SmAu2In [Fm-3m] was studied in DFT-PBE, where its D_calc equals 12.30 g/cc, its energy relative to the most stable decomposition products equals -47 meV atom⁻¹ and its density of states at the Fermi energy equals 0.40 per eV per atom.
Within DFT-r2SCAN, MnNbSi [P-62m, no. 189] is found to have a D_calc of 6.77 g/cc and an energy relative to the most stable decomposition products of 15 meV atom⁻¹.
Mn5O6Sr [P31m, no. 157] was studied in r²SCAN+U, where its D_calc equals 4.42 g/cc and its energy relative to the most stable decomposition products equals 31 meV atom⁻¹.
Within DFT-PBE, Mn2Co3NiGe2 [I-42d] is found to have a D_calc of 8.51 g/cc, an energy relative to the most stable decomposition products of 24 meV atom⁻¹, a cohesive energy of 4.60 eV/atom and a density of states at the Fermi energy of 0.57 per eV per atom.
Within DFT-r2SCAN, RbGaH2 [Pnma] is found to have a D_calc of 3.26 g/cc, an energy relative to the most stable decomposition products of 10 meV atom⁻¹ and a cohesive energy of 2.36 eV/atom.
Within r²SCAN+rVV10, Cl2CsLi [I-4m2, no. 119] is found to have a D_calc of 3.24 g/cc, an energy relative to the most stable decomposition products of 36 meV atom⁻¹ and a cohesive energy of 3.45 eV/atom.
Au2Cs4NiO2 [I4/mmm, no. 139] was studied in DFT-PBE, where its D_calc equals 5.05 g/cc, its energy relative to the most stable decomposition products equals 13 meV atom⁻¹ and its cohesive energy equals 2.98 eV/atom.
In the lab, Li5GeN3 (cubic, Ia-3) shows a density of 2.95 g/cm³. Within r²SCAN+rVV10, Li5GeN3 [Imm2] is found to have a D_calc of 3.09 g/cc, an energy relative to the most stable decomposition products of 14 meV atom⁻¹ and a cohesive energy of 3.59 eV/atom.
Within DFT-r2SCAN, BaSn2 [P63mc, no. 186] is found to have a D_calc of 5.49 g/cc, an energy relative to the most stable decomposition products of 125 meV atom⁻¹ and a cohesive energy of 3.42 eV/atom.
Within DFT-r2SCAN, CuF5Mn [C2/c, no. 15] is found to have a D_calc of 4.01 g/cc, a cohesive energy of 4.02 eV/atom and a density of states at the Fermi energy of 0.152 per eV per atom.
BeCs2S4Si [Fddd, no. 70] was studied in DFT-PBE, where its D_calc equals 2.98 g/cc and its cohesive energy equals 3.91 eV/atom.
Experiment gives NaO3Sb (brizziite, R-3) a density of 4.95 g/cm³ (calculated from X-ray cell). Within DFT-r2SCAN, NaO3Sb [Cmcm, no. 63] is found to have a D_calc of 5.43 g/cc, an energy relative to the most stable decomposition products of 52 meV atom⁻¹ and a cohesive energy of 4.17 eV/atom.